Simulation summary

| crystal | symmetry | system | lab value | theory | result |
|---|---|---|---|---|---|
| CsBH₄ | F4̄3m | - | CsBH4 (Fm-3m): refractive index = 1.498 (at 589 nm) | GGA-PBEsol | lowest optical phonon at the zone centre (negative if imaginary) 153.9 cm⁻¹; mean electronic relative permittivity 2.454; long-wavelength refractive index (mean over directions) 1.567; birefringence (extraordinary less ordinary index) 0.000 |
| NiTaHf₂ | P4/mmm | - | - | optPBE-vdW | lowest optical phonon at the zone centre (negative if imaginary) 87.48 cm⁻¹ |
| ordered NaIn₀.₅Ga₀.₅Te₂ | I4̄ | - | - | PET-OMAD-S (machine-learned potential) | lowest optical phonon at the zone centre (negative if imaginary) 26.51 cm⁻¹ |
| Zr4C5 | I4/m | on the lattice of Ti4C5 | - | GGA-PBEsol | lowest optical phonon at the zone centre (negative if imaginary) -204.6 cm⁻¹ |